crystal	symmetry	case	functional	binding energy of one added H atom [eV]	volume that one added H atom takes up [Å³]	change of the cell's net moment with one H atom added [μB]
AlGa2Pt2	P-3m1	interstitial hydrogen atom	r2SCAN	-0.85	3.4	0.00
dmitryivanovite (Al2CaO4)	-	interstitial hydrogen atom	SCAN	-2.34	1.2	1
Cu4Si	I4/m	interstitial hydrogen atom	r2SCAN	-0.77	4.0	0.00